Calculated properties

formula & symmetry & functional & energy relative to the Pmc21 phase [meV/atom] \\
\hline
MgZnO2 & P3m1 & PBE & 2.30 \\